Simulation summary

formula	system	method	remark	transition level below conduction band (0/-2) [eV]
O_i in low-density a-InGaZnO<sub>4</sub> (ρ = 4.75 g/cm³)	peroxo site, q = 0 geometry: d(O–Zn) = 2.01 Å, d(O–In) = 2.25 Å, d(O′–Ga) = 1.90 Å, d(O′–In) = 2.27 Å	r2SCAN	a learned potential made the glass; not checked against measurements, and a related check on crystals missed; the RPA puts such levels lower in energy; one site in one model	0.86